First-principles data

InGaAl2O6 (R3m), Pb substituting for In, 1 in 4 | SevenNet-l3i5 (machine-learned potential) | substitution energy: 2.80 eV
Zr8Cr2FePt (C222, #21) | r²SCAN | magnetization M: 0.27 μB/atom